Simulation summary

r2SCAN + spin-orbit coupling gives C6H20N2O9Pt (P-1) a r2SCAN gap with the coupling of 3.27 eV. DFT-r2SCAN predicts that Mg3Pd12Ag (P4/mmm) has a mean Bader charge (Mg) of 1.62 e, a mean Bader charge (Pd) of -0.42 e and a mean Bader charge (Ag) of 0.17 e. DFT-r2SCAN predicts that InPt₄Ce (F4̄3m, no. 216) has a permittivity at 633 nm (ε1) of 8.5 and a permittivity at 633 nm (ε2) of 25. r2SCAN+U predicts that VSrF₅ (C2/c, no. 15) has an energy above hull of 21 meV/atom and a density of 3.44 g/cm³. DFT-r2SCAN predicts that Sc₅AsS₅ (C2/m, no. 12) has a permittivity at 633 nm (ε1) of 4.3 and a permittivity at 633 nm (ε2) of 1.4. DFT-r2SCAN predicts that PdRhZr₄ (P4/mmm, no. 123) has a states at the Fermi level of 0.76 per eV per atom. r2SCAN shifted to the HSE06 gap + spin-orbit coupling predicts that TlBiC₂O₆ (C2/c, no. 15) has a refractive index at 589 nm (at 20° from c) of 1.89, a refractive index at 589 nm (along b) of 2.00 and a refractive index at 589 nm (at 44° from a) of 2.07. r2SCAN+rVV10 gives Zr₂RhTe₄ (C2/m, no. 12) a states at the Fermi level per eV per atom of its element (Rh 4d) of 1.13, a states at the Fermi level per eV per atom of its element (Zr 4d) of 0.83, a states at the Fermi level per eV per atom of its element (Te 5s) of 0.027 and a states at the Fermi level per eV per atom of its element (Te 5p) of 0.27.